Relaxed structures from a DFT study of the reaction O-H* + Hf(NMe2)4 → O-Hf(NMe2)3* + HNMe2 (first ligand exchange) on hydroxylated monoclinic HfO2(-111), with 2.3 terminal OH, 2.3 bridging OH and 2.3 H2O per nm²

They can include metastable forms, forms that only their symmetry keeps from distorting, and reference structures, such as a clean host or a free molecule. Many lattices were held, and may come from another functional. Learned potentials proposed many of the starting structures, and made any amorphous part.

A slab (8 C, 48 H, 37 Hf, 4 N and 84 O atoms), relaxed in r2SCAN+rVV10 with the first 54 atoms held:
181
Lattice="11.8704 0 0 -4.9449 11.0328 0 0 0 30" pbc="T T F"
H 5.781 0.335 6.001
H 0.175 4.016 6.002
H 6.436 7.677 6
H 2.74 1.61 6.149
H 3.403 8.965 6.148
O 3.085 2.509 6.249
H 2.27 3.106 6.204
H 9.008 5.277 6.155
O -2.521 6.178 6.25
H 8.532 6.772 6.204
O 3.746 9.864 6.249
H 2.93 10.46 6.204
O 6.57 0.337 6.549
O 7.226 7.679 6.548
O 0.964 4.016 6.55
H 7.351 2.435 6.778
H 1.745 6.111 6.779
H -3.86 9.795 6.774
O 7.866 3.129 7.224
O 2.26 6.805 7.224
O -3.345 10.486 7.223
O 10.631 0.476 7.784
O 5.026 4.154 7.785
O -0.58 7.831 7.784
O 4.208 0.469 7.934
O -1.398 4.146 7.936
O 4.867 7.824 7.936
Hf 9.511 2.274 8.338
Hf 3.906 5.952 8.338
Hf -1.699 9.63 8.337
Hf 3.778 2.548 8.42
Hf -1.828 6.225 8.42
Hf 4.438 9.903 8.42
O 8.237 0.675 8.486
O 2.632 4.353 8.487
O -2.974 8.031 8.483
Hf 6.253 0.118 8.598
O 1.75 1.951 8.561
Hf 0.649 3.796 8.598
O 8.016 5.628 8.565
Hf 6.913 7.473 8.598
O 2.41 9.307 8.561
Hf 0.501 0.396 8.9
Hf 6.766 4.074 8.9
Hf 1.161 7.751 8.899
O 5.815 2.093 9.198
O 0.21 5.771 9.199
O 6.476 9.449 9.198
O -0.583 2.231 9.48
O 5.682 5.909 9.48
O 0.077 9.586 9.479
O 8.479 3.11 9.806
O 2.873 6.789 9.806
O -2.731 10.466 9.805
O 3.737 2.84 10.459
O -1.868 6.52 10.459
O 4.398 10.197 10.459
O 6.615 0.164 10.837
O 1.009 3.84 10.836
O 7.276 7.519 10.837
O 0.205 0.289 11.021
O 6.471 3.968 11.021
O 0.865 7.645 11.02
Hf 5.461 1.995 11.356
Hf -0.143 5.673 11.358
Hf 6.121 9.35 11.358
O 4.207 0.414 11.618
Hf -0.267 2.291 11.614
O -1.399 4.091 11.616
Hf 5.999 5.971 11.617
O 4.867 7.769 11.613
Hf 0.394 9.646 11.615
O 9.64 1.684 11.805
Hf 8.509 3.485 11.809
O 4.037 5.362 11.803
Hf 2.903 7.16 11.812
O -1.569 9.04 11.804
Hf -2.702 10.839 11.81
Hf 8.391 0.097 12.038
Hf 2.783 3.779 12.037
Hf -2.819 7.455 12.039
O 1.767 1.805 12.393
O 8.033 5.484 12.396
O 2.428 9.16 12.392
O 7.231 1.936 12.576
O 1.628 5.612 12.57
O -3.978 9.291 12.574
O 4.52 2.945 12.932
O -1.088 6.618 12.934
O 5.175 10.291 12.937
O -0.265 2.614 13.628
O 6.007 6.301 13.632
O 0.401 9.963 13.631
O 8.811 3.539 13.94
O 3.219 7.221 13.944
O -2.387 10.897 13.943
O 2.424 3.663 14.176
O -3.174 7.349 14.183
O 3.089 11.023 14.183
Hf 1.471 1.703 14.521
Hf 7.737 5.38 14.527
Hf 2.135 9.047 14.522
Hf 7.583 1.96 14.788
Hf 1.987 5.631 14.804
Hf -3.622 9.32 14.794
O 0.233 0.137 14.883
O 5.595 1.399 14.854
O 6.501 3.808 14.935
O -0.012 5.082 14.863
O 0.901 7.479 14.896
O 6.257 8.771 14.887
Hf 4.476 3.238 14.958
Hf -1.137 6.893 14.971
Hf 5.123 10.576 14.973
Hf -1.285 3.498 15.089
Hf 4.986 7.174 15.106
Hf -0.618 10.847 15.092
O 4.034 5.282 15.436
O 9.608 1.623 15.491
O -1.582 8.969 15.48
O 3.214 1.626 15.64
O 9.485 5.298 15.63
O 3.88 8.979 15.631
O 0.379 2.68 16.18
O 6.694 6.386 16.158
O 1.051 10.013 16.183
H 0.888 3.42 16.577
H 7.199 7.109 16.578
H 1.565 10.729 16.605
O 7.187 1.628 16.836
O 1.647 5.261 16.82
O -3.956 9.041 16.843
H 5.963 2.466 17.14
O 5.06 2.993 17.168
H 0.351 6.211 17.169
O -0.441 6.846 17.152
H 6.612 9.982 17.196
O 5.8 10.584 17.158
H 11.093 0.448 17.268
H -0.051 7.726 17.271
H 7.937 1.705 17.435
H 2.4 5.199 17.444
H -3.159 9.039 17.383
H 4.363 2.342 17.505
H 3.753 7.067 17.803
H 6.908 4.607 17.871
H 1.708 1.321 18.025
H 5.238 6.097 17.985
H -1.223 10.942 17.969
H 8.279 3.664 18.475
C 4.356 6.465 18.516
C 7.432 4.305 18.782
C 4.081 0.431 18.883
H 5.176 0.441 18.85
C 2.095 1.763 18.956
N 3.548 1.771 18.973
H 1.698 2.785 19.013
N 3.586 5.366 19.071
H 7.877 5.212 19.225
H 1.767 6.452 19.206
H 4.694 7.17 19.294
Hf 4.517 3.557 19.526
N 6.556 3.625 19.716
H -1.174 10.83 19.73
H 1.677 1.195 19.804
C 2.454 5.869 19.838
H 1.885 5.045 20.277
H 8.081 2.441 20.579
H 2.78 6.528 20.658
C 7.3 3.163 20.872
H 7.811 3.993 21.387
N 4.03 3.392 21.489
H 3.203 1.474 21.602
H 6.639 2.673 21.59
H 4.849 5.317 21.746
C 3.453 2.313 22.254
C 4.399 4.51 22.337
H 2.534 2.629 22.775
H 3.526 4.929 22.862
H 4.147 1.948 23.029
H 5.134 4.215 23.103

A slab (24 H, 36 Hf and 84 O atoms), relaxed in r2SCAN+rVV10 with the first 54 atoms held:
144
Lattice="11.8704 0 0 -4.9449 11.0328 0 0 0 30" pbc="T T F"
H 5.781 0.335 6.001
H 0.175 4.016 6.002
H 6.436 7.677 6
H 2.74 1.61 6.149
H 3.403 8.965 6.148
O 3.085 2.509 6.249
H 2.27 3.106 6.204
H 9.008 5.277 6.155
H 8.532 6.772 6.204
O 3.746 9.864 6.249
H 2.93 10.46 6.204
O -2.521 6.178 6.25
O 6.57 0.337 6.549
O 7.226 7.679 6.548
O 0.964 4.016 6.55
H 7.351 2.435 6.778
H 1.745 6.111 6.779
H -3.86 9.795 6.774
O 7.866 3.129 7.224
O 2.26 6.805 7.224
O -3.345 10.486 7.223
O 10.631 0.476 7.784
O 5.026 4.154 7.785
O -0.58 7.831 7.784
O 4.208 0.469 7.934
O -1.398 4.146 7.936
O 4.867 7.824 7.936
Hf 9.511 2.274 8.338
Hf 3.906 5.952 8.338
Hf -1.699 9.63 8.337
Hf 3.778 2.548 8.42
Hf -1.828 6.225 8.42
Hf 4.438 9.903 8.42
O 8.237 0.675 8.486
O 2.632 4.353 8.487
O -2.974 8.031 8.483
Hf 6.253 0.118 8.598
O 1.75 1.951 8.561
Hf 0.649 3.796 8.598
O 8.016 5.628 8.565
Hf 6.913 7.473 8.598
O 2.41 9.307 8.561
Hf 0.501 0.396 8.9
Hf 6.766 4.074 8.9
Hf 1.161 7.751 8.899
O 5.815 2.093 9.198
O 0.21 5.771 9.199
O 6.476 9.449 9.198
O -0.583 2.231 9.48
O 5.682 5.909 9.48
O 0.077 9.586 9.479
O 8.479 3.11 9.806
O 2.873 6.789 9.806
O -2.731 10.466 9.805
O 3.739 2.835 10.449
O -1.876 6.524 10.457
O 4.404 10.197 10.462
O 6.619 0.159 10.835
O 1 3.841 10.823
O 7.279 7.523 10.847
O 0.208 0.286 11.023
O 6.468 3.964 11.016
O 0.859 7.652 11.02
Hf 5.48 1.982 11.333
Hf -0.152 5.674 11.348
Hf 6.123 9.352 11.356
O 4.21 0.417 11.61
Hf -0.271 2.288 11.612
O -1.405 4.086 11.612
Hf 5.997 5.969 11.615
O 4.873 7.765 11.613
Hf 0.391 9.649 11.648
O 9.645 1.676 11.818
Hf 8.503 3.472 11.817
O 4.036 5.365 11.795
Hf 2.9 7.171 11.809
O -1.573 9.04 11.822
Hf -2.689 10.846 11.813
Hf 8.388 0.094 12.047
Hf 2.766 3.796 11.996
Hf -2.824 7.447 12.047
O 1.772 1.81 12.377
O 8.023 5.468 12.398
O 2.433 9.163 12.387
O 1.619 5.627 12.542
O 7.221 1.928 12.575
O -3.966 9.304 12.595
O 4.529 2.962 12.896
O -1.109 6.594 12.925
O 5.184 10.258 12.945
O -0.245 2.642 13.62
O 6.003 6.278 13.643
O 0.405 9.984 13.656
O 3.236 7.206 13.936
O 8.793 3.529 13.957
O -2.35 10.952 13.985
O 2.424 3.703 14.108
O -3.219 7.322 14.189
O 3.11 11.023 14.171
Hf 1.48 1.734 14.508
Hf 7.737 5.352 14.536
Hf 2.127 9.059 14.523
O 0.246 0.143 14.829
Hf 4.483 3.255 14.85
Hf 1.982 5.644 14.782
O 0.898 7.472 14.838
Hf -3.591 9.338 14.764
O 5.573 1.42 14.903
Hf 7.578 1.925 14.862
O 0.003 5.072 14.884
Hf -1.138 6.887 14.95
O 6.497 3.783 15.019
O 6.312 8.755 14.997
Hf 5.142 10.574 14.974
Hf -1.286 3.496 15.085
Hf 4.99 7.17 15.104
Hf -0.613 10.865 15.205
O -1.579 8.897 15.351
O 9.669 1.619 15.46
O 4.024 5.274 15.474
O 3.222 1.797 15.635
O 9.481 5.291 15.638
O 3.903 8.967 15.615
O 0.383 2.665 16.189
O 6.632 6.289 16.197
O 1.111 9.99 16.159
H 0.89 3.387 16.607
H 1.618 10.716 16.603
H 7.162 6.898 16.72
O 7.349 1.316 16.796
O 1.655 5.387 16.831
O -3.711 9.549 16.921
O -0.459 6.941 17.135
O 5.812 10.715 17.15
H 11.008 0.618 17.199
H 0.35 6.338 17.184
H -0.107 7.839 17.237
H 6.686 10.217 17.204
H -2.347 10.341 17.249
H 8.165 1.255 17.302
O -1.465 10.839 17.3
H 3.236 0.738 17.422
H 2.457 5.401 17.364
H -3.433 8.793 17.45

A slab (6 C, 41 H, 37 Hf, 3 N and 84 O atoms), relaxed in r2SCAN+rVV10 with the first 54 atoms held:
171
Lattice="11.8704 0 0 -4.9449 11.0328 0 0 0 30" pbc="T T F"
H 5.781 0.335 6.001
H 0.175 4.016 6.002
H 6.436 7.677 6
H 2.74 1.61 6.149
H 3.403 8.965 6.148
O 3.085 2.509 6.249
H 2.27 3.106 6.204
H 9.008 5.277 6.155
H 8.532 6.772 6.204
O 3.746 9.864 6.249
H 2.931 10.46 6.204
O -2.521 6.178 6.25
O 6.57 0.337 6.549
O 7.226 7.679 6.548
O 0.965 4.016 6.55
H 7.351 2.435 6.778
H 1.745 6.111 6.779
H -3.86 9.795 6.774
O 7.866 3.129 7.224
O 2.26 6.805 7.224
O -3.345 10.486 7.223
O 10.631 0.476 7.784
O 5.025 4.154 7.785
O -0.58 7.831 7.784
O 4.208 0.469 7.934
O -1.397 4.146 7.936
O 4.867 7.824 7.936
Hf 9.511 2.274 8.338
Hf 3.906 5.952 8.338
Hf -1.699 9.63 8.337
Hf 3.778 2.548 8.42
Hf -1.828 6.225 8.42
Hf 4.438 9.903 8.42
O 8.237 0.675 8.486
O 2.632 4.353 8.487
O -2.974 8.031 8.483
Hf 6.253 0.118 8.598
O 1.75 1.951 8.561
Hf 0.649 3.796 8.598
O 8.016 5.628 8.565
Hf 6.913 7.473 8.598
O 2.41 9.307 8.561
Hf 0.501 0.396 8.899
Hf 6.766 4.074 8.9
Hf 1.161 7.751 8.899
O 5.815 2.093 9.198
O 0.21 5.771 9.199
O 6.476 9.449 9.198
O -0.583 2.231 9.48
O 5.682 5.909 9.48
O 0.077 9.586 9.479
O 8.479 3.11 9.806
O 2.873 6.789 9.806
O -2.731 10.466 9.805
O 3.741 2.843 10.455
O -1.87 6.524 10.452
O 4.406 10.21 10.468
O 6.627 0.163 10.847
O 1.009 3.836 10.826
O 7.275 7.538 10.846
O 0.206 0.286 11.022
O 6.47 3.973 11.025
O 0.864 7.645 11.018
Hf -0.143 5.669 11.344
Hf 5.473 1.995 11.354
Hf 6.106 9.357 11.376
O 4.204 0.418 11.592
Hf -0.268 2.29 11.611
O -1.4 4.093 11.607
Hf 5.998 5.985 11.643
O 4.858 7.762 11.581
Hf 0.396 9.649 11.599
O 9.647 1.684 11.827
Hf 8.503 3.502 11.814
O 4.044 5.355 11.824
Hf 2.911 7.154 11.811
O -1.579 9.05 11.809
Hf -2.699 10.851 11.798
Hf 2.786 3.767 12.027
Hf -2.824 7.452 12.029
Hf 8.417 0.089 12.068
O 1.763 1.807 12.387
O 8.022 5.505 12.392
O 2.436 9.154 12.383
O 7.237 1.943 12.57
O 1.623 5.6 12.554
O -3.988 9.302 12.618
O 4.511 2.926 12.931
O -1.092 6.62 12.911
O 5.188 10.221 12.992
O -0.255 2.623 13.621
O 0.415 9.995 13.6
O 6.016 6.388 13.662
O 8.799 3.573 13.931
O 3.205 7.187 13.94
O -2.38 10.933 13.932
O 8.034 0.013 14.195
O 2.419 3.651 14.168
O -3.162 7.38 14.182
Hf 1.459 1.717 14.529
Hf 2.14 9.054 14.484
Hf 7.703 5.423 14.563
Hf -3.578 9.359 14.748
O 5.601 1.408 14.835
Hf 7.588 1.985 14.767
O -0.012 5.096 14.816
Hf 1.967 5.63 14.75
O 0.231 0.127 14.896
O 6.482 3.81 14.92
Hf -1.132 6.894 14.933
O 0.897 7.493 14.867
Hf 4.474 3.224 14.96
Hf -1.296 3.523 15.064
Hf 5.121 10.637 15.115
Hf -0.594 10.874 15.056
Hf 4.917 7.12 15.225
O 9.616 1.683 15.443
O 3.989 5.255 15.444
O 6.385 8.748 15.401
O -1.542 8.986 15.41
O 3.899 8.975 15.493
O -2.363 5.318 15.611
O 3.212 1.623 15.658
O 0.374 2.707 16.172
O 6.777 6.345 16.154
O 1.046 10.028 16.174
H 0.875 3.447 16.572
H 1.573 10.758 16.562
O 7.248 1.59 16.811
O 1.574 5.306 16.798
O -3.506 9.29 16.944
H 0.337 6.279 17.149
O -0.432 6.944 17.129
H -2.575 9.096 17.128
H 5.961 2.445 17.169
O 5.074 2.948 17.166
H 0.01 7.808 17.15
O 5.283 10.674 17.184
H 8.051 1.54 17.339
H 10.593 0.508 17.402
H 2.35 5.332 17.368
Hf 6.914 7.891 17.438
H 4.419 2.329 17.512
N 4.783 7.299 17.603
H 2.693 7.658 17.787
H 3.704 9.112 17.807
H 7.63 4.827 17.888
H 5.546 5.33 17.853
H 3.833 5.464 18.146
C 3.655 8.074 18.13
C 4.79 5.988 18.272
H 9.323 5.038 18.364
C 8.285 5.295 18.624
N 8.097 6.734 18.646
H -4.34 10.979 18.598
H 5.578 9.715 18.813
H 3.631 8.034 19.23
H -1.792 7.059 19.305
N 6.408 9.336 19.293
H 4.954 6.082 19.355
C -4.619 10.52 19.545
H 8.07 4.856 19.613
C -2.825 7.332 19.568
H -2.89 8.424 19.556
H -3.711 10.222 20.075
H 11.664 0.217 20.168
H 5.405 7.829 20.376
H -2.999 7.001 20.607
C 6.034 8.698 20.562
H 6.938 8.361 21.073
H 5.498 9.395 21.219

A slab (6 C, 41 H, 37 Hf, 3 N and 84 O atoms), relaxed in r2SCAN+rVV10 with the first 54 atoms held:
171
Lattice="11.8704 0 0 -4.9449 11.0328 0 0 0 30" pbc="T T F"
H 5.781 0.335 6.001
H 0.175 4.016 6.002
H 6.436 7.677 6
H 2.74 1.61 6.149
H 3.403 8.965 6.148
O 3.085 2.509 6.249
H 2.27 3.106 6.204
H 9.008 5.277 6.155
H 8.532 6.772 6.205
O 3.746 9.864 6.249
H 2.931 10.46 6.204
O -2.521 6.178 6.25
O 6.57 0.337 6.549
O 7.226 7.679 6.548
O 0.965 4.016 6.55
H 7.351 2.435 6.778
H 1.745 6.111 6.779
H -3.86 9.795 6.774
O 7.866 3.129 7.224
O 2.26 6.805 7.224
O -3.345 10.486 7.223
O 10.631 0.476 7.784
O 5.025 4.154 7.785
O -0.58 7.831 7.784
O 4.208 0.469 7.934
O -1.397 4.146 7.936
O 4.867 7.824 7.936
Hf 9.511 2.274 8.338
Hf 3.906 5.952 8.338
Hf -1.699 9.63 8.337
Hf 3.778 2.548 8.42
Hf -1.828 6.225 8.42
Hf 4.438 9.903 8.42
O 8.237 0.675 8.486
O 2.632 4.353 8.487
O -2.974 8.031 8.483
Hf 6.253 0.118 8.598
O 1.75 1.951 8.561
Hf 0.649 3.796 8.598
O 8.016 5.628 8.565
Hf 6.913 7.473 8.598
O 2.41 9.307 8.561
Hf 0.501 0.396 8.899
Hf 6.766 4.074 8.9
Hf 1.161 7.751 8.899
O 5.815 2.093 9.198
O 0.21 5.771 9.199
O 6.476 9.449 9.198
O -0.583 2.231 9.48
O 5.682 5.909 9.48
O 0.077 9.586 9.479
O 8.479 3.11 9.806
O 2.873 6.789 9.806
O -2.731 10.466 9.805
O 3.742 2.848 10.454
O -1.87 6.522 10.453
O 4.407 10.208 10.467
O 6.627 0.164 10.843
O 1.009 3.838 10.826
O 7.276 7.529 10.845
O 0.205 0.288 11.021
O 6.473 3.976 11.026
O 0.863 7.645 11.019
Hf -0.142 5.668 11.346
Hf 5.473 1.999 11.353
Hf 6.112 9.352 11.364
O 4.206 0.419 11.579
Hf -0.272 2.293 11.612
O -1.403 4.093 11.602
Hf 6.001 5.98 11.647
O 4.86 7.764 11.589
Hf 0.393 9.649 11.601
O 9.644 1.684 11.829
Hf 8.502 3.507 11.826
O 4.043 5.356 11.822
Hf 2.91 7.154 11.811
O -1.574 9.047 11.815
Hf -2.696 10.856 11.791
Hf 2.786 3.772 12.026
Hf -2.82 7.443 12.031
Hf 8.405 0.098 12.055
O 1.762 1.812 12.381
O 8.02 5.504 12.42
O 2.434 9.155 12.381
O 7.232 1.947 12.571
O 1.621 5.6 12.556
O -3.981 9.303 12.593
O 4.51 2.921 12.933
O -1.089 6.612 12.917
O 5.189 10.228 12.98
O -0.256 2.639 13.622
O 0.418 10.018 13.604
O 5.998 6.366 13.664
O 8.818 3.549 13.947
O 3.195 7.183 13.941
O -2.359 10.934 13.915
O 8.037 0.022 14.177
O 2.421 3.663 14.167
O -3.152 7.385 14.181
Hf 1.468 1.723 14.517
Hf 2.132 9.058 14.48
Hf 7.68 5.458 14.615
Hf -3.554 9.373 14.714
O 0.232 0.14 14.829
Hf 7.599 1.982 14.778
O -0.015 5.092 14.842
Hf 1.962 5.631 14.762
O 5.613 1.42 14.875
O 6.494 3.825 14.908
Hf -1.14 6.893 14.943
O 0.891 7.496 14.862
Hf 4.466 3.214 14.963
Hf 5.144 10.623 15.04
Hf -1.291 3.512 15.081
Hf -0.593 10.881 15.077
Hf 4.913 7.12 15.21
O 6.393 8.732 15.242
O -1.544 8.984 15.421
O 9.635 1.633 15.49
O 3.992 5.254 15.468
O 3.904 8.995 15.471
O 3.222 1.624 15.623
O -2.371 5.314 15.626
O 0.39 2.686 16.17
O 6.736 6.449 16.192
O 1.058 10.026 16.175
H 0.897 3.411 16.586
H 1.574 10.759 16.571
O 7.261 1.606 16.824
O 1.581 5.331 16.814
O -3.556 9.541 16.891
H 0.347 6.29 17.15
O -0.434 6.944 17.126
H -2.667 9.237 17.125
O 5.649 10.294 17.123
H 5.951 2.497 17.167
O 5.133 3.097 17.156
H -0.014 7.818 17.156
H 5.478 3.98 17.345
H 8.068 1.613 17.351
H 2.346 5.346 17.397
Hf 6.762 8.208 17.389
H 6.227 11.031 17.358
N 4.713 7.411 17.627
H 2.597 7.69 17.749
H 3.555 9.174 17.724
H 7.758 5.191 17.886
H 4.021 5.404 17.928
C 3.537 8.15 18.091
H 5.74 5.663 18.236
C 4.752 6.121 18.326
H -2.449 5.493 18.386
C 8.37 5.724 18.615
N 8.123 7.153 18.556
H 0.462 0.038 19.015
H -1.757 7.549 19.132
H 5.379 9.665 19.144
H 3.493 8.161 19.192
H 4.54 6.235 19.397
C -2.786 7.814 19.417
H -2.874 8.902 19.36
N 6.27 9.332 19.512
H 8.154 5.326 19.623
C 7.031 10.538 19.897
H 5.362 7.673 20.43
H 11.366 0.181 20.508
H -2.899 7.526 20.478
H -3.972 10.241 20.485
C 6.018 8.499 20.694
H 6.961 8.086 21.051
H 5.555 9.078 21.504

A slab (6 C, 41 H, 37 Hf, 3 N and 84 O atoms), relaxed in r2SCAN+rVV10 with the first 54 atoms held:
171
Lattice="11.8704 0 0 -4.9449 11.0328 0 0 0 30" pbc="T T F"
H 5.781 0.335 6.001
H 0.175 4.016 6.002
H 6.436 7.677 6
H 2.74 1.61 6.149
H 3.403 8.965 6.148
O 3.085 2.509 6.249
H 2.27 3.106 6.204
H 9.008 5.277 6.155
H 8.532 6.772 6.205
O 3.746 9.864 6.249
H 2.931 10.46 6.204
O -2.521 6.178 6.25
O 6.57 0.337 6.549
O 7.226 7.679 6.548
O 0.965 4.016 6.55
H 7.351 2.435 6.778
H 1.745 6.111 6.779
H -3.86 9.795 6.774
O 7.866 3.129 7.224
O 2.26 6.805 7.224
O -3.345 10.486 7.223
O 10.631 0.476 7.784
O 5.025 4.154 7.785
O -0.58 7.831 7.784
O 4.208 0.469 7.934
O -1.397 4.146 7.936
O 4.867 7.824 7.936
Hf 9.511 2.274 8.338
Hf 3.906 5.952 8.338
Hf -1.699 9.63 8.337
Hf 3.778 2.548 8.42
Hf -1.828 6.225 8.42
Hf 4.438 9.903 8.42
O 8.237 0.675 8.486
O 2.632 4.353 8.487
O -2.974 8.031 8.483
Hf 6.253 0.118 8.598
O 1.75 1.951 8.561
Hf 0.649 3.796 8.598
O 8.016 5.628 8.565
Hf 6.913 7.473 8.598
O 2.41 9.307 8.561
Hf 0.501 0.396 8.899
Hf 6.766 4.074 8.9
Hf 1.161 7.751 8.899
O 5.815 2.093 9.198
O 0.21 5.771 9.199
O 6.476 9.449 9.198
O -0.583 2.231 9.48
O 5.682 5.909 9.48
O 0.077 9.586 9.479
O 8.479 3.11 9.806
O 2.873 6.789 9.806
O -2.731 10.466 9.805
O -1.863 6.533 10.448
O 3.749 2.852 10.458
O 4.399 10.213 10.458
O 6.62 0.182 10.845
O 1.016 3.837 10.836
O 7.277 7.518 10.827
O 0.203 0.291 11.021
O 6.472 3.961 11.025
O 0.864 7.66 11.026
Hf -0.139 5.675 11.348
Hf 6.121 9.353 11.348
Hf 5.464 1.995 11.361
O 4.201 0.409 11.572
Hf -0.27 2.295 11.603
O -1.406 4.092 11.581
Hf 6.001 5.971 11.608
O 4.865 7.773 11.586
Hf 0.392 9.671 11.662
O 9.634 1.691 11.814
Hf 8.508 3.488 11.81
O 4.046 5.361 11.826
Hf 2.9 7.18 11.802
O -1.553 9.037 11.85
Hf -2.689 10.837 11.816
Hf 8.387 0.104 12.044
Hf 2.797 3.776 12.03
Hf -2.82 7.447 12.022
O 1.772 1.804 12.374
O 8.036 5.482 12.382
O 2.424 9.186 12.38
O 1.632 5.624 12.543
O 7.22 1.935 12.629
O -3.975 9.287 12.556
O -1.11 6.578 12.918
O 5.167 10.289 12.929
O 4.516 2.861 12.957
O -0.252 2.656 13.609
O 6.031 6.34 13.607
O 0.453 10.125 13.692
O 8.84 3.557 13.944
O 3.23 7.256 13.914
O -2.366 10.884 13.956
O 8.05 0.024 14.213
O 2.424 3.715 14.151
O -3.178 7.341 14.161
Hf 1.485 1.711 14.472
Hf 7.736 5.392 14.518
Hf 2.139 9.076 14.515
Hf 1.979 5.675 14.744
O 0.876 7.489 14.744
Hf -3.605 9.318 14.747
O 0.25 0.146 14.835
Hf 7.635 1.997 14.808
O 6.475 3.814 14.768
O 6.274 8.785 14.843
O 0.004 5.095 14.884
Hf -1.143 6.903 14.945
Hf 4.46 3.332 14.987
Hf 5.152 10.58 14.958
Hf -1.259 3.522 15.085
Hf 4.998 7.212 15.066
Hf -0.652 10.844 15.282
O 4.019 5.355 15.415
O -1.589 8.949 15.445
O 5.727 1.424 15.486
O 9.645 1.628 15.471
O 3.261 1.681 15.453
O 9.489 5.308 15.624
O 3.904 8.986 15.623
O 0.409 2.667 16.17
O 6.645 6.36 16.161
O 1.09 9.808 16.183
H 0.919 3.394 16.577
H 7.165 7.073 16.584
O 1.676 5.387 16.802
O -3.963 8.947 16.788
O 7.577 2.365 16.951
H 1.484 10.135 17.022
O 4.739 3.336 17.103
H 0.393 6.312 17.141
O -0.411 6.928 17.095
H 6.732 9.919 17.12
O 5.948 10.572 17.107
H 11.292 0.418 17.193
H -0.043 7.824 17.159
H 8.617 0.161 17.314
H 2.476 5.385 17.337
H -3.182 8.936 17.35
H 8.423 2.228 17.389
H 4.97 4.202 17.456
N 4.046 0.154 17.617
H 2.74 1.844 17.636
H 1.91 0.288 17.743
Hf 5.782 1.606 17.792
C 2.809 0.843 18.056
H -1.629 9.242 18.1
H 0.109 9.446 18.306
H 3.614 9.739 18.292
C 3.424 10.823 18.306
C -0.848 9.951 18.408
N 7.002 0.113 18.648
H 9.09 0.227 19.019
H 2.782 0.912 19.152
H 3.6 3.318 19.323
H -1.002 10.153 19.475
N 5.533 2.524 19.621
H 1.733 9.46 19.909
C 1.769 10.561 19.95
C 4.437 3.387 20.02
H 4.748 4.446 20.079
H 7.47 2.041 20.301
H 0.82 10.922 20.351
C 6.593 2.613 20.61
H 2.556 10.823 20.674
H 6.909 3.659 20.754
H 4.064 3.116 21.02
H 6.27 2.238 21.595
